Calculated properties

PaPS [P4/nmm]
functional: r2SCAN+rVV10
heat of formation: -1.52 eV atom⁻¹

Ba3Mo2O6 [I4/mmm, No. 139]
functional: r2SCAN+U
heat of formation: -2.48 eV atom⁻¹

SrRh4BiAs2 [P4/mmm, No. 123]
functional: r2SCAN
heat of formation: -0.59 eV atom⁻¹

NbCoGa8 [Pm-3m, No. 221]
functional: r2SCAN
heat of formation: -0.14 eV atom⁻¹

Mn4CrS5 [Cmc21]
functional: r2SCAN
heat of formation: -1.01 eV atom⁻¹

GdMg2Ag4 [I4/mmm, No. 139]
functional: r2SCAN
heat of formation: -0.23 eV atom⁻¹

OH2I2 [P21]
functional: r2SCAN+D4
heat of formation: -0.59 eV atom⁻¹

OsIr2Al2Si4 [C2/m, No. 12], NM calculation
functional: r2SCAN
heat of formation: -0.58 eV atom⁻¹